Calculated properties

* HfO2/SiO2 on Si(001), Si atom (bonded to 4 O at 1.61 to 1.63 Å; 3.0 Å from the defect's centre; 1.1 Å into the amorphous SiO2 from the SiO2/HfO2 interface nearest the channel's upper face) at an O vacancy (charge 0; 0.9 Å into the amorphous SiO2 from the SiO2/HfO2 interface nearest the channel's upper face) in a stack: HSE06 (remark: one small model of the interface; includes a wider rearrangement of the stack; its carriers may lie in a trap of the stack's own; atoms move off their sites; a lower structure may be missing) IAO atomic charge of silicon in the electronic ground state 1.79 e
* SiO2 on (11-20)-oriented SiC (4H polytype), Si atom (bonded to 3 O at 1.59 to 1.63 Å and 1 Si at 2.39 Å; 1.1 Å from the defect's centre; 4.2 Å into the amorphous SiO2 from the interface) at an O vacancy (charge 0; 3.1 Å into the amorphous SiO2 from the interface) in a stack: HSE06 (remark: one small model of the interface) IAO atomic charge of silicon in the electronic ground state 1.48 e